crystal; system; functional; E_⊥(Mo) at t = 139.39 fs [eV]; E_⊥(Mo) at t = 181.19 fs [eV]
H/Mo(110) at a coverage of 4.8 atoms/nm²; recoil ejection of Mo from the surface, kick along the outward normal to the Mo atom, which has 10 Mo-Mo and 2 Mo-H bonds to the surface and lies 1.10 Å below the highest atom, 0.84 nm² cell at 0 K, one trajectory after a recoil of 8.122 eV; r2SCAN molecular dynamics; 0.90; 0.60